Calculated properties

ditantalum nitride (Ta$_{2}$N) in #162, bound H–vacancy pair, with the vacancy on the Ta site,, H next to 3 Ta and 1 N | r²SCAN | d$_{min}$(H-Ta) 1.92 Å | d$_{min}$(H-N) 2.31 Å | off-centre distance of hydrogen from the closest ideal tantalum site (vacated) 1.46 Å
Ta$_{2}$AlC in #194, bound H–vacancy pair, with the vacancy on the C site,, H next to 6 Ta | r²SCAN | d$_{min}$(H-Ta) 2.17 Å | off-centre distance of hydrogen from the closest ideal carbon site (vacated) 0.00 Å